DFT results

We ran r2SCAN on cubic Sr2BiNbO6 (Pn-3, No. 201) and found that its O 2p PDOS per atom integrated over occupied states is 5.1 and its occupied O 2p band center relative to the valence band maximum is -3.13 eV.

We ran r2SCAN on orthorhombic SrY2AgAu2In3 (Amm2, No. 38) and found that its In 5s PDOS per atom integrated over occupied states is 1.3, its centre of gravity of the occupied In 5s states with respect to the Fermi energy is -5.63 eV, its In 5p PDOS per atom integrated over occupied states is 2.5 and its centre of gravity of the occupied In 5p states with respect to the Fermi energy is -2.34 eV.

When LiLaTl2 (Fm-3m) is calculated with r2SCAN, the volume-normalized absorption cross section of a small nanosphere in water (400–700 nm) is 20 μm²/μm³ and the volume-normalized absorption cross section of a small nanosphere in water (700–1350 nm) is 5.0 μm²/μm³.

We ran r2SCAN on CaPdSi (P213) and found that its distance between the nearest palladium and silicon atoms is 2.31 Å and its distance between the nearest calcium and silicon atoms is 3.16 Å.

When triclinic C16H11N3O2 (P-1, No. 2) is calculated with r²SCAN+rVV10 shifted to the HSE06 gap, the computed absorption threshold measured from the band-gap energy is 0.79 eV, the lowest photon energy with direct absorption coefficient α_dir ≥ 10 μm⁻¹ is 3.22 eV, the linear absorption coefficient (direct transitions, 589 nm) is 0.43 per μm and the ideal solar cell efficiency for a 0.5 μm thick absorber with direct absorption only is 9.2 %.

We ran r2SCAN on orthorhombic Zr3TaGa2 (Fmm2, No. 42) and found that its cell volume per atom is 19 Å³/atom.

When rhombohedral CeMg2Ni9 (R-3m, No. 166) is calculated with r2SCAN, the net magnetization is 0.2 Bohr magnetons per atom.

We ran r2SCAN on monoclinic K3TlLa2O6 (C2/m, No. 12) and found that its density-of-states mass of conduction electrons is 0.69 mₑ, its NC (300 K) is 1.4e+19 per cm³, its ΔE to next CB is 2.86 eV, its hole effective mass mh* is 6.1 mₑ, its effective hole mass for density of states calculations is 11 mₑ and its valence-band effective DOS at 300 K is 9.7e+20 per cm³.

We ran r²SCAN+rVV10 on rhombohedral InSn2Bi (R3m, No. 160) and found that its interband imaginary permittivity ε″ at 0.5 eV is 131, its interband imaginary permittivity ε″ at 0.75 eV is 74, its interband imaginary permittivity ε″ at 1 eV is 50, its interband imaginary permittivity ε″ at 1.25 eV is 35, its interband imaginary permittivity ε″ at 1.5 eV is 28 and its interband imaginary permittivity ε″ at 2 eV is 20.

We ran r2SCAN on BaAuZn11 (C2/m) and found that its Ba 5p PDOS per atom integrated over occupied states is 6.0, its centre of gravity of the occupied Ba 5p states with respect to the Fermi energy is -13.18 eV, its Au 5d PDOS per atom integrated over occupied states is 9.8, its centre of gravity of the occupied Au 5d states with respect to the Fermi energy is -5.20 eV, its Zn 3d PDOS per atom integrated over occupied states is 10 and its centre of gravity of the occupied Zn 3d states with respect to the Fermi energy is -7.58 eV.

We ran r²SCAN+U shifted to the HSE06 gap on triclinic ZnNiTcO4 (P1, No. 1) and found that its lowest photon energy with direct absorption coefficient α_dir ≥ 1 μm⁻¹ is 2.83 eV, its computed absorption threshold measured from the band-gap energy is 0.06 eV, its lowest photon energy with direct absorption coefficient α_dir ≥ 10 μm⁻¹ is 3.24 eV, its linear absorption coefficient (direct transitions, 589 nm) is 0.00 per μm and its ideal solar cell efficiency for a 0.5 μm thick absorber with direct absorption only is 6.4 %.

We ran r2SCAN on tetragonal Ca5Cu2In (I4/mcm, No. 140) and found that its electric field gradient Vzz at Cu is -2.41 ×10²¹ V/m², its Cu quadrupolar asymmetry parameter ηQ is 0.46, its Cu quadrupolar coupling magnitude is 12.8 MHz, its highest ν_NQR(Cu) is 6.65 MHz, its electric field gradient Vzz at In is 1.21 ×10²¹ V/m² and its In quadrupolar asymmetry parameter ηQ is 0.00.

We ran r2SCAN on triclinic BaSr2Si3O9 (P-1, No. 2) and found that its distance between the nearest silicon and oxygen atoms is 1.59 Å, its distance between the nearest strontium and oxygen atoms is 2.44 Å and its distance between the nearest barium and oxygen atoms is 2.64 Å.

When monoclinic Ge3AsP2 (C2/m, No. 12) is calculated with r²SCAN+rVV10 shifted to the HSE06 gap, the index of refraction for 589 nm light polarized perpendicular to the bc-plane is 3.84, the refractive index nb at 589 nm is 3.99 and the refractive index along the c axis at 589 nm is 4.03.

When tetragonal Mg2NiCu (P4/mmm, No. 123) is calculated with r2SCAN, the electric field gradient Vzz at Mg is -0.04 ×10²¹ V/m², the electric field gradient Vzz at Cu is -0.47 ×10²¹ V/m², the Cu quadrupolar asymmetry parameter ηQ is 0.00, the Cu quadrupolar coupling magnitude is 2.48 MHz and the highest ν_NQR(Cu) is 1.24 MHz.

When cubic La2AgGa (Fm-3m, No. 225) is calculated with r2SCAN, the Ga 4s PDOS per atom integrated over occupied states is 1.3, the centre of gravity of the occupied Ga 4s states with respect to the Fermi energy is -5.77 eV, the Ga 4p PDOS per atom integrated over occupied states is 2.3 and the centre of gravity of the occupied Ga 4p states with respect to the Fermi energy is -1.16 eV.